Computed values

Formula & Space group & System & Functional & Remark & Result \\
\hline
Cd2SnGeO6 & R3 & neutral Sn vacancy, 40-atom cell & r2SCAN & - & cell spin magnetic moment 4 μB; maximum local spin moment 0.549 μB \\
Al5Ag2 & R-3m & - & PBEsol & doubtful & DOS near EF (about ±0.4 eV) 0.361 states/eV per atom \\